Crystal  System  Functional  Remark  Result
ThCo2As2  thin film exposing the (100) face, roughly 8 angstroms thick, using the ordered phase's crystallographic axes, outermost cobalt atoms replaced by nickel  DFT-LDA  -  density of electronic states g(E) within roughly 0.2 eV on either side of the Fermi level 0.704 states/eV per atom; electron spin polarization in an energy window around E_F 2.15 %; maximum spin magnetic moment on a single atom 0.094 μ_B
Al (001)  slab thickness = 6.1 Å  r2SCAN meta-GGA  doubtful  density of electronic states g(E) within roughly 0.2 eV on either side of the Fermi level 0.308 states/eV per atom